First-principles data

Formula & System & Theory & Remark & Result \\
\hline
F interface diffusion at the Rh(111) ∥ α-Al2O3(0001) CSL interface (Al-terminated) & coincidence-site match of 3:1 surface cells, θ = 30°, Al2O3 strain -2.2%, -2.2% & RPBE & the same calculation in r2SCAN missed its lab check; an idealized interface; the cell's two interfaces act on each other across the thin layer & F_Rh–V_Rh pair migration barrier along [-101] 2.03 eV; F_Rh–V_Rh pair migration barrier along [1-21] 2.03 eV \\
gaseous SiEt2Cl & name: chlorodiethylsilicon & binary-encounter-Bethe (BEB) theory on G0W0 levels//ωB97X-D3(BJ) & not checked against measurements & total electron impact ionisation cross-section at 10 eV 0.298 Å²; total electron impact ionisation cross-section at 12 eV 0.778 Å²; total electron impact ionisation cross-section at 15 eV 2.92 Å²; total electron impact ionisation cross-section at 20 eV 7.50 Å²; total electron impact ionisation cross-section at 30 eV 13.8 Å²; total electron impact ionisation cross-section at 50 eV 18.5 Å² \\
amorphous In-Ga oxide (In:Ga = 1:2) & O atom (bonded to 1 In and 2 Ga; 2.84 Å from the defect) at an O vacancy holding two H (charge 0; as two H on metals; the missing O was bonded to 2 Ga; nearest metals Ga at 1.7 Å, Ga at 1.9 Å, Ga at 2.6 Å, In at 3.4 Å and In at 3.5 Å) & r²SCAN & such values missed their lab check; a learned potential made the glass; includes a lasting rearrangement of the glass & ¹⁷O quadrupolar coupling constant C_Q 5.27 MHz; asymmetry η_Q of the quadrupole coupling tensor 0.20 \\
gaseous Mo(NMe2)2 & name: bis(dimethylamido)molybdenum & binary-encounter-Bethe (BEB) theory on G0W0 levels//ωB97X-D3(BJ) & not checked against measurements & total electron impact ionisation cross-section at 50 eV 23.8 Å²; total electron impact ionisation cross-section at 70 eV 24.8 Å²; total electron impact ionisation cross-section at 100 eV 23.9 Å²; total electron impact ionisation cross-section at 200 eV 18.7 Å²; total electron impact ionisation cross-section at 500 eV 10.9 Å²; total electron impact ionisation cross-section at 1000 eV 6.58 Å² \\